Q: What does DFT (PBEsol) give for hexagonal MgIrP in P-6m2?
A: The average DOS within approximately ±0.2 eV of the Fermi level is 0.458 states/eV per atom, the shear modulus (VRH average) is 33.52 GPa, the polycrystalline Young's modulus (Hill) is 91.97 GPa, the elastic modulus C11 is 280.8 GPa, the elastic modulus C12 is 216.4 GPa and the elastic modulus C13 is 68.56 GPa.

Task: estimate the HSE06 hybrid DFT result for PdAuSn in I4mm.
Answer: average DOS within approximately ±0.2 eV of the Fermi level 0.302 states/eV per atom, shear modulus (VRH average) 16.68 GPa, polycrystalline Young's modulus (Hill) 47.86 GPa, elastic modulus C11 124.0 GPa, elastic modulus C12 114.7 GPa and elastic modulus C13 113.5 GPa

Task: estimate the DFT-LDA result for rhombohedral Sc₂PC in R-3m.
Answer: average DOS within approximately ±0.2 eV of the Fermi level 0.313 states/eV per atom and ⟨v_F⟩ 6.195 10⁵ m/s

Task: estimate the DFT-LDA result for tetragonal LaMnAs in P4/nmm.
Answer: average DOS within approximately ±0.2 eV of the Fermi level 0.878 states/eV per atom, spin polarisation in the vicinity of the Fermi level -35.43 % and largest on-site spin moment 1.474 Bohr magnetons

Task: estimate the r2SCAN meta-GGA result for tetragonal Lu₂RhNi in P4/mmm (remark: doubtful).
Answer: average DOS within approximately ±0.2 eV of the Fermi level 0.453 states/eV per atom

Task: estimate the r2SCAN+SOC result for tetragonal Pd₇In in I4/mmm.
Answer: average DOS within approximately ±0.2 eV of the Fermi level 1.158 states/eV per atom

Q: What does MS-PBEl give for tetragonal MgScHf₂N in P4/mmm?
A: The average DOS within approximately ±0.2 eV of the Fermi level is 0.470 states/eV per atom.

Q: What does MS-PBEl give for orthorhombic YCoAl₂ in Cmcm?
A: The average DOS within approximately ±0.2 eV of the Fermi level is 0.760 states/eV per atom.

Task: estimate the DFT-LDA result for hexagonal HfAg₂ in P6/mmm.
Answer: average DOS within approximately ±0.2 eV of the Fermi level 0.574 states/eV per atom and ⟨v_F⟩ 5.491 10⁵ m/s

Task: estimate the WC result for TaMoN2 in Cmc21.
Answer: average DOS within approximately ±0.2 eV of the Fermi level 0.440 states/eV per atom

Task: estimate the r2SCAN meta-GGA result for cubic V₆AlGe in Pm-3.
Answer: average DOS within approximately ±0.2 eV of the Fermi level 1.182 states/eV per atom, spin polarisation in the vicinity of the Fermi level -25.35 % and largest on-site spin moment 0.337 Bohr magnetons

Task: estimate the MS2 result for CuTiP2 in P4/nmm (remark: doubtful: the average over energy may be far from the value at the Fermi level itself, and can even change the other way).
Answer: average DOS within approximately ±0.2 eV of the Fermi level 0.341 states/eV per atom

Q: What does AM05 give for orthorhombic TaTi₃Mo₄ in Pmmm?
A: The average DOS within approximately ±0.2 eV of the Fermi level is 1.510 states/eV per atom.

Q: What does BEEF-vdW give for tetragonal Ca₃MgCu₂ in P4/mmm (+1% biaxial strain in the (100) plane)?
A: The average DOS within approximately ±0.2 eV of the Fermi level is 0.859 states/eV per atom, the ΔE vs. the undeformed cell is 0.622 meV atom⁻¹ and the ⟨σ_∥⟩ (tension positive) is 0.504 GPa.

Task: estimate the r2SCAN meta-GGA result for monoclinic WZrSi₂ in P2₁/m.
Answer: average DOS within approximately ±0.2 eV of the Fermi level 0.352 states/eV per atom

Task: estimate the DFT (PBEsol) result for orthorhombic In₃SbTe₂ in Immm (at 1 GPa).
Answer: average DOS within approximately ±0.2 eV of the Fermi level 0.284 states/eV per atom